Within PW91, MoAl$_{2}$(010) in #65 (12.1 Å thick film) (remark: doubtful: it includes the strain energy of another functional's geometry) is found to have a surface energy per unit area of 1.8 J/m2.
alpha-Mg(10$\bar{1}$0) (22.0 Å thick film) was studied in PET-MAD-S 1.6 (machine-learned potential), where its surface energy per unit area equals 0.7 J/m2. Experimentally, Mg (P63/mmc) has a mean surface energy of 0.79 J/m².